Calculated properties

## trigonal Sb3 Te7 (P-3m1)
r²SCAN+rVV10 results
remark: without spin-orbit coupling
calculated band gap: 0.1 eV

## SrC2-II
DFT (r2SCAN) results
calculated band gap: 2.5 eV

## monoclinic Ba2 Bi2 O1 Se4 (C2/m)
DFT (r2SCAN) results
calculated band gap: 1.0 eV

## LaCu5Si (C2/m)
DFT (r2SCAN) results
calculated band gap: 0.0 eV